DFT results

According to PET-MAD-S 1.6 (machine-learned potential), monoclinic ZrS2 (space group P2_1/c) has a volume of 20.9 Å³/atom.
At the PBE level, tetragonal SrCaRu2O6 (space group I-42m) (ε_[100] = +3%, uniaxial) shows a volume of 12.2 Å³/atom.
At the PET-OMAD-S (machine-learned potential) level, rhombohedral InBN2 (space group R3) shows a volume of 12.2 Å³/atom.
At the PBE level, ZrCuSi2 (space group P4/nmm) (-2% biaxial strain in the (001) plane) shows a volume of 15.3 Å³/atom.